Q: What does r²SCAN give for a neutral gallium-on-indium antisite (site 1 of 2) in As$_6$BGa$_3$In$_2$ (space group #25) (calculated in a cell of 24 atoms)?
A: The average outward breathing displacement of the defect's nearest neighbours is -0.141 Å and the maximum host-atom displacement is 0.151 Å.

Q: What does HISS give for a (100) slab of GaSeZr (space group #129) (3.7 Å slab)?
A: The workfunction is 4.59 eV.

Task: estimate the r²SCAN result for a neutral Mo-on-Ti antisite in TiMoSi (space group Pnma) (24-atom cell).
Answer: D(E) averaged from about 0.4 eV below to about 0.4 eV above E$_F$ 0.550 states/eV per atom

Task: estimate the HSE result for a mercury atom occupying a zinc lattice site (next to 4 Ta and 8 Zn) in CuTaZn$_2$ (space group #99) (1 of 16 replaced).
Answer: energy of substitution 0.53 eV

Q: What does r2SCAN+rVV10 give for neutral interstitial selenium in La$_3$SSe$_2$ (space group #164) (calculated in a cell of 24 atoms)?
A: The D(E) averaged from about 0.4 eV below to about 0.4 eV above E$_F$ is 0.487 states/eV per atom.

Q: What does N12 give for CaRhZn (space group #12)?
A: The D(E) averaged from about 0.4 eV below to about 0.4 eV above E$_F$ is 0.576 states/eV per atom.

Task: estimate the r2SCAN+D3(BJ)-ATM result for an antimony atom occupying an osmium lattice site in Cs$_2$K$_2$O$_4$Os (space group #12) (1 of 4 replaced).
Answer: energy of substitution 0.81 eV

Q: What does MACE-MPA-0 (machine-learned potential) give for Co$_3$Fe$_3$Ni$_2$ (space group #69)?
A: The bulk modulus B$_0$ is 168 GPa.

Task: estimate the r²SCAN result for a (11$\bar{2}$0) slab of RhS$_2$Te (space group #166) (8.8 Å slab).
Answer: average distance from each atom to its closest neighbor 2.395 Å, slab thickness between the outermost nuclei 7.064 Å and shortest nearest-neighbor distance 2.232 Å

Q: What does r2SCAN+rVV10 give for a neutral arsenic-on-gallium antisite (site 2 of 7) in As$_5$Ga$_7$Sb$_2$ (space group #8) (42-atom supercell, referenced to the pure elements) (remark: doubtful: it includes the strain energy of another functional's geometry)?
A: The E$_{form}$ is 2.22 eV.

Q: What does HSEsol give for a neutral Ge vacancy (site 5 of 5) in SnGe11 (space group C222) (24-atom cell)?
A: The D(E) averaged from about 0.4 eV below to about 0.4 eV above E$_F$ is 0.163 states/eV per atom.

Task: estimate the r2SCAN+SOC result for a beryllium atom occupying a germanium lattice site (10-fold site) in Ge$_3$Nb$_5$ (space group #69) (1 of 12 replaced) (remark: doubtful: it includes the strain energy of another functional's geometry).
Answer: energy of substitution 1.33 eV

Task: estimate the PET-OMat-S (machine-learned potential) result for a (010) slab of Ga$_2$La$_3$Ni$_4$ (space group #12) (6.3 Å slab).
Answer: specific surface energy 1.06 J/m^2

Task: estimate the r2SCAN+SOC result for a neutral yttrium monovacancy in B$_2$Ni$_5$Y (space group #71) (calculated in a cell of 32 atoms).
Answer: D(E) averaged from about 0.4 eV below to about 0.4 eV above E$_F$ 0.505 states/eV per atom

Q: What does GGA-PBEsol give for a neutral calcium monovacancy in Ca$_6$OSn$_2$ (space group #164) (27-atom supercell, referenced to the pure elements)?
A: The E$_{form}$ is 1.37 eV.

Q: What does HSE give for a neutral Ru-on-Th antisite in ThRuSi3 (space group I4mm) (25-atom cell, from the pure elements) (remark: doubtful: it includes the strain energy of another functional's geometry)?
A: The E$_{form}$ is 4.27 eV.

Q: What does HISS give for the (11-20) surface of SrCoSeO6 (space group P312) (7.3 Å film)?
A: The calculated band gap is 3.60 eV.

Q: What does r²SCAN give for Ge$_2$P$_2$PdSi (space group #1)?
A: The cell volume per atom is 18.2 Å3/atom.

Task: estimate the r2SCAN+SOC result for AsBaPd (space group #187).
Answer: cell volume per atom 26.2 Å3/atom

Task: estimate the r²SCAN result for a neutral iron-on-germanium antisite in CoFe$_6$Ge (space group #123) (calculated in a cell of 32 atoms).
Answer: D(E) averaged from about 0.4 eV below to about 0.4 eV above E$_F$ 0.466 states/eV per atom, spin polarization ratio near the Fermi energy -31.04 %, total magnetic moment per cell 73.62 μB and highest spin moment of any atom 2.879 μB

Task: estimate the r2SCAN+D3(BJ) result for an atomically thin sheet of At$_2$Br (space group #5) (layer count 2).
Answer: average distance from each atom to its closest neighbor 2.858 Å, thickness t measured between outermost atomic centres 7.349 Å and mean interlayer d-spacing 4.087 Å

Task: estimate the HSE result for a neutral Cr interstitial in MnCr2GeSe6 (space group R3) (30-atom cell).
Answer: total magnetic moment per cell 34.22 μB and highest spin moment of any atom 4.452 μB

Task: estimate the GGA-PBEsol result for the (11-20) surface of TaW4Mo (space group P-3m1) (11.2 Å film).
Answer: D(E) averaged from about 0.2 eV below to about 0.2 eV above E$_F$ 0.609 states/eV per atom

Q: What does LDA give for a zirconium atom occupying a cadmium lattice site in chalcopyrite cadmium silicon diarsenide (1 of 8 replaced) (remark: doubtful: the moment doesn't fit the electron count, so bands are partly filled on this k-mesh)?
A: The total magnetic moment per cell is 1.84 μB and the highest spin moment of any atom is 0.643 μB.

Q: What does vdW-DF-cx give for a (100) slab of NbTa$_2$ (space group #139) (11.5 Å slab)?
A: The workfunction is 3.20 eV.

Task: estimate the HSE result for a (100) slab of GaLa$_2$Ni$_2$ (space group #15) (13.6 Å slab).
Answer: calculated band gap 0.00 eV

Q: What does r2SCAN+rVV10 give for a neutral Ca vacancy in Ca2PbI6 (space group P-31m) (27-atom cell, from the pure elements)?
A: The E$_{form}$ is 7.24 eV.

Task: estimate the HSE result for In substituting for Cd (site 1 of 3) in Cd3Zn4SSe6 (space group Cm) (11.1% In).
Answer: calculated largest energy gap near the Fermi level 1.620 eV and calculated energy of the lowest unoccupied state relative to the highest occupied state 0.000 eV

Task: estimate the r²SCAN result for a (010) slab of Ba$_2$O$_2$S$_2$Si (space group #11) (6.1 Å slab).
Answer: electron affinity 1.39 eV

Task: estimate the GGA-PBEsol result for a neutral copper-on-selenium antisite in Cu$_2$F$_2$SSeSr$_2$ (space group #99) (calculated in a cell of 32 atoms) (remark: doubtful).
Answer: calculated largest energy gap near the Fermi level 1.004 eV

Task: estimate the r²SCAN result for a (010) slab of NiPTa (space group #62) (7.1 Å slab).
Answer: D(E) averaged from about 0.2 eV below to about 0.2 eV above E$_F$ 0.547 states/eV per atom

Q: What does vdW-DF3-opt1 give for a neutral magnesium-on-tin antisite in Mg$_3$SnZn$_2$ (space group #123) (calculated in a cell of 54 atoms)?
A: The D(E) averaged from about 0.4 eV below to about 0.4 eV above E$_F$ is 0.368 states/eV per atom.